DFT results

## HfNbO4 (R-3m)
DFT (r2SCAN) results
density of states within about 0.2 eV of the Fermi energy: 0.991 states/eV per atom

## ordered In0.5Ga0.5As (P63mc), at 2 GPa
DFT (PBEsol) results
density of states within about 0.2 eV of the Fermi energy: 0.279 states/eV per atom

## ordered PtGe0.25Si0.75 (Pm), uniaxial [100] strain of +2.4%, laterally clamped
DFT (PBE) results
density of states within about 0.2 eV of the Fermi energy: 0.247 states/eV per atom
E_strain: 6.560 meV/atom
applied uniaxial stress (σ > 0 for tension): 5.167 GPa

## ordered NiSi0.25Ge0.75 (Pm), applied [001]–[010] shear of +3.6%
DFT (r2SCAN) results
density of states within about 0.2 eV of the Fermi energy: 0.281 states/eV per atom
E_strain: 4.766 meV/atom
shear stress τ: 3.197 GPa